DFT results

formula & system & functional & remark & result \\
\hline
amorphous HfO2 with 6.7 OH per nm² & reaction Hf(NMe2)4 → HfC8H24N4(H)* (in which the surface's O-H bond parts, with what it took from the surface in brackets; Hf(NMe2)4 = tetrakis(dimethylamido)hafnium) at a full inhibitor layer of pinacolborane (bound by HBpin + H* → BC6H12O2* + H2; 3.3 per nm²), 1.19 nm² cell, gas at 10 Pa & transition-state theory on ωB97M-V//r²SCAN+rVV10 & not checked against measurements; a higher saddle may lie on the way; one patch of a glass that a learned potential made; with estimated vibrations & Arrhenius activation energy for reaction from the adsorbed state (250 °C) 2.81 eV; log10 of the first-order rate constant for reaction of the adsorbed species, in s⁻¹, at 250 °C -17.2; log10 of the reverse rate constant in s⁻¹ at 250 °C 5.9; log10 of the forward rate per site in s⁻¹ at 250 °C, ignoring the reverse reaction -25.9 \\
TiN (100), bare & reaction [C4H9S]* + GaCl3 → Cl* + [C4H9S]GaCl2 at a full inhibitor layer of butanethiol (bound by BuSH → C4H9S* + ½ H2; 5.6 per nm²), A = 1.78 nm², P = 10 Pa & transition-state theory on rev-vdW-DF2//r²SCAN+rVV10 & not checked against measurements; from a constrained structure, not a true saddle; in the adsorbed product the ligand only bridges to the surface; other bonds change too; the reference layer relaxed to a lower form; the top may be a constrained point on the way into the layer; with estimated vibrations & log10 of the site-normalized net reaction rate in s⁻¹ at 150 °C, with competing channels neglected -15.8; log10 of the site-normalized net reaction rate in s⁻¹ at 250 °C, with competing channels neglected -12.9; log10 of the site-normalized net reaction rate in s⁻¹ at 350 °C, with competing channels neglected -10.8 \\
(2×1)-O/W(110) with 1/2 ML of O at 3-fold sites & reaction Ru(tmm)(CO)3 → Ru(tmm)(CO)2* + CO* (Ru(tmm)(CO)3 = tricarbonyl(trimethylenemethane)ruthenium) at a full inhibitor layer of aniline (bound by aniline → C6H6N* + ½ H2; 3.5 per nm²), A = 1.70 nm², P = 10 Pa & transition-state theory on r²SCAN+rVV10 & not checked against measurements; from a constrained structure, not a true saddle; with estimated vibrations & Arrhenius activation energy for reaction from the adsorbed state (250 °C) 4.06 eV; log10 of the first-order pre-exponential factor for reaction of the adsorbed species in s⁻¹ at 250 °C 11.0; log10 of the first-order rate constant for reaction of the adsorbed species, in s⁻¹, at 250 °C -28.1; log10 of the reaction probability per surface collision at 250 °C -42.2 \\